{"formula": "pristine monoclinic HfO2(-111)", "case": "Cl atom (bonded to Ti, and to Hf of the surface; one of 3 alike) of intact adsorbed TiCl4, coverage 0.76 per nm²", "xc": "PBEsol ΔSCF on r²SCAN+rVV10 geometries", "remark": "not checked against measurements", "ΔEB(Cl 2p3/2) relative to Ti-bonded Cl in TiCl4 gas [eV]": -1.78}
{"formula": "pristine am-InGaZnO4 surface", "case": "Cl atom (bonded to 2 Zn of the surface) of reacted MoO2Cl2 (split into ClMoO2 (on Ga and O) and Cl (on Zn)), coverage 0.86 per nm²", "xc": "HSE06 ΔSCF on r²SCAN+rVV10 geometries", "remark": "not checked against measurements; one small patch, and a learned potential made the glass; other products may be lower", "ΔEB(Cl 2p3/2) relative to Mo-bonded Cl in MoO2Cl2 gas [eV]": -1.91}
{"formula": "bare α-Al2O3 (0001) substrate", "case": "Cl atom (bonded to Al of the surface) of reacted SiHCl3 (split into Cl2HSi (on Al and O) and Cl (on Al)), coverage 0.73 per nm²", "xc": "HSE06 ΔSCF on r²SCAN+rVV10 geometries", "remark": "not checked against measurements; other products may be lower", "ΔEB(Cl 2p3/2) relative to Si-bonded Cl in SiHCl3 gas [eV]": -3.09}
{"formula": "(101) face of alpha-cristobalite SiO2 carrying 4.9 hydroxyls per square nanometre as single silanols", "case": "Cl atom (in BCl2; bonded to B; one of 2 alike) of the adsorbed product of the step O-H* + BCl3 → O-BCl2* + HCl, coverage 0.61 per nm²", "xc": "HSE06 ΔSCF on r²SCAN+rVV10 geometries", "remark": "not checked against measurements; the product may have lower forms", "ΔEB(Cl 2p3/2) relative to B-bonded Cl in BCl3 gas [eV]": -0.95}
{"formula": "clean (0001) surface of ruthenium", "case": "Cl atom (bonded to 3 Ru of the surface; one of 3 alike) of reacted MoOCl4 (split into ClMoO (on Ru) and 3 × Cl (on Ru)), coverage 0.99 per nm²", "xc": "r²SCAN ΔSCF on r²SCAN+rVV10 geometries", "remark": "not checked against measurements; other products may be lower", "ΔBE(Cl 2p3/2) vs. Cl bonded to Mo in MoOCl4(g) (adsorbate-free surface work function Φ added) [eV]": -1.91, "initial-state contribution to the Cl 2p3/2 core-level shift relative to Cl bonded to Mo in gas-phase MoOCl4, with the work function of the adsorbate-free surface added [eV]": 0.59, "final-state contribution to the Cl 2p3/2 core-level shift relative to Cl bonded to Mo in gas-phase MoOCl4, with the work function of the adsorbate-free surface added [eV]": -2.50}
{"formula": "clean (111) surface of copper", "case": "Cl atom (bonded to 3 Cu of the surface) of reacted ClF (split into F (on Cu) and Cl (on Cu)), coverage 1.14 per nm²", "xc": "PBEsol ΔSCF on r²SCAN+rVV10 geometries", "remark": "not checked against measurements; other products may be lower", "ΔBE(Cl 2p3/2) vs. Cl bonded to F in ClF(g) (adsorbate-free surface work function Φ added) [eV]": -6.06}
{"formula": "(0001) face of beta-Si3N4 bearing 6.0 NH2 and 6.0 NH species per square nanometre", "case": "Cl atom (bonded to B; accepting an H bond from N; one of 3 alike) of intact adsorbed BCl3, coverage 0.67 per nm²", "xc": "HSE06 ΔSCF on r²SCAN+rVV10 geometries", "remark": "not checked against measurements", "ΔEB(Cl 2p3/2) relative to B-bonded Cl in BCl3 gas [eV]": -3.80}
{"formula": "silicon (100) surface in the 2×1 reconstruction with one fluorine atom bonded to each dimer atom", "case": "Cl atom (in CH3AlCl; bonded to Al) of reacted AlMe2Cl (split into CH3AlClF (with F from the slab, on F) and CH3 (on Si)), coverage 0.85 per nm²", "xc": "HSE06 ΔSCF on r²SCAN+rVV10 geometries", "remark": "not checked against measurements; other products may be lower", "core-level Cl 2p3/2 binding-energy shift (relative to Cl bonded to Al in gaseous AlMe2Cl) [eV]": -0.37}
{"formula": "clean (110) surface of molybdenum", "case": "Cl atom (bonded to 3 Mo of the surface; one of 2 alike) of the adsorbed product of the step MoO2Cl* → MoO2* + Cl* (earlier: MoO2Cl2 dissociates at its bond to Cl), coverage 0.89 per nm²", "xc": "PBEsol ΔSCF on r²SCAN+rVV10 geometries", "remark": "not checked against measurements; the product may have lower forms", "ΔBE(Cl 2p3/2) vs. Cl bonded to Mo in MoO2Cl2(g) (adsorbate-free surface work function Φ added) [eV]": -2.35}
{"formula": "hydroxylated anatase TiO2(001), with 4.7 terminal OH per nm²", "case": "Cl atom (in Cl3Ti; bonded to Ti, and to Ti of the surface) of the adsorbed product of the step O-H* + TiCl4 → O-TiCl3* + HCl, coverage 0.78 per nm²", "xc": "HSE06 ΔSCF on r²SCAN+rVV10 geometries", "remark": "not checked against measurements; the real surface's full reconstruction is left out; the product may have lower forms", "ΔEB(Cl 2p3/2) relative to Ti-bonded Cl in TiCl4 gas [eV]": -1.77}
{"formula": "clean (110) surface of tungsten", "case": "Cl atom (in Cl3W; bonded to W) of reacted WCl5 (split into Cl3W (on W) and 2 × Cl (on W)), coverage 0.88 per nm²", "xc": "r²SCAN ΔSCF on r²SCAN+rVV10 geometries", "remark": "not checked against measurements; other products may be lower", "ΔBE(Cl 2p3/2) vs. Cl bonded to H in HCl(g) (adsorbate-free surface work function Φ added) [eV]": -4.65, "initial-state contribution to the Cl 2p3/2 core-level shift relative to Cl bonded to H in gas-phase HCl, with the work function of the adsorbate-free surface added [eV]": -0.78, "final-state contribution to the Cl 2p3/2 core-level shift relative to Cl bonded to H in gas-phase HCl, with the work function of the adsorbate-free surface added [eV]": -3.87}
{"formula": "bare Rh(111)", "case": "Cl atom (bonded to Ta, and to 2 Rh of the surface; one of 2 alike) of intact adsorbed TaCl5, coverage 1.01 per nm²", "xc": "r²SCAN ΔSCF on r²SCAN+rVV10 geometries", "remark": "not checked against measurements", "core-level shift (CLS) of Cl 2p3/2, after addition of the surface's pre-adsorption work function, with respect to Cl bonded to Ta and 2.32 Å from its heavy neighbour in the free TaCl5 molecule [eV]": -1.70, "initial-state part of the Cl 2p3/2 shift (relative to Cl bonded to Ta in gaseous TaCl5, 2.32 Å from its heavy neighbour, after adding the adsorbate-free surface's work function) [eV]": 1.01, "final-state (screening) part of the Cl 2p3/2 shift (relative to Cl bonded to Ta in gaseous TaCl5, 2.32 Å from its heavy neighbour, after adding the adsorbate-free surface's work function) [eV]": -2.71}
{"formula": "TiN(100) (clean surface)", "case": "Cl atom (bonded to Zr, and to Ti of the surface; one of 4 alike) of intact adsorbed ZrCl4, coverage 0.86 per nm²", "xc": "RPBE ΔSCF on r²SCAN+rVV10 geometries", "remark": "not checked against measurements", "ΔBE(Cl 2p3/2) vs. Cl bonded to Zr in ZrCl4(g) (adsorbate-free surface work function Φ added) [eV]": -3.88}
{"formula": "bare NiSi(010), in the setting Pnma, whose b is the shortest axis", "case": "Cl atom (bonded to Si of the surface) of reacted SiCl4 (split into Cl3Si (on Ni and Si) and Cl (on Si)), coverage 0.89 per nm²", "xc": "PBEsol ΔSCF on r²SCAN+rVV10 geometries", "remark": "not checked against measurements; the thin slab distorts; the surface is metastable, as it has a lower form; other products may be lower", "ΔBE(Cl 2p3/2) vs. Cl bonded to Si in SiCl4(g) (adsorbate-free surface work function Φ added) [eV]": -3.35}
{"formula": "clean CoSi2(111) with the surface stacking sequence Si/Co/Si", "case": "Cl atom (in Cl3Ge; bonded to Ge; one of 2 alike) of reacted GeCl4 (split into Cl3Ge (on Co and Si) and Cl (on Co and Si)), coverage 0.91 per nm²", "xc": "RPBE ΔSCF on r²SCAN+rVV10 geometries", "remark": "not checked against measurements; other products may be lower", "ΔBE(Cl 2p3/2) vs. Cl bonded to Ge in GeCl4(g) (adsorbate-free surface work function Φ added) [eV]": -2.84}
{"formula": "Ir(111), with a quarter layer of O in fcc hollows (2×2)", "case": "Cl atom (bonded to Cl) of intact adsorbed Cl2, coverage 0.98 per nm²", "xc": "PBEsol ΔSCF on r²SCAN+rVV10 geometries", "remark": "not checked against measurements; at best metastable, as a reacted form is lower", "Cl 2p3/2 core-electron binding energy shift (ΔCEBE) from Cl-bound Cl in Cl2 vapor, vacuum-referenced by adding the adsorbate-free surface's work function [eV]": -5.99}
{"formula": "RuAl(110) (clean surface)", "case": "Cl atom (bonded to Nb, and to Ru of the surface; one of 4 alike) of intact adsorbed NbCl5, coverage 1.00 per nm²", "xc": "PBEsol ΔSCF on r²SCAN+rVV10 geometries", "remark": "not checked against measurements; at best metastable, as a reacted form is lower", "core-level shift (CLS) of Cl 2p3/2, after addition of the surface's pre-adsorption work function, with respect to Cl bonded to Nb and 2.27 Å from its heavy neighbour in the free NbCl5 molecule [eV]": -2.62}